Calculated properties

melt-quenched amorphous ZTO (Sn:Zn = 80:20) by r²SCAN+rVV10 (remark: a learned potential made the glass) → Cahill-Pohl minimum thermal conductivity at 300 K 0.96 W/(m K), Cahill-Pohl minimum thermal conductivity at high temperature 1.1 W/(m K), longitudinal speed of sound 5.23 km/s, transverse speed of sound 2.64 km/s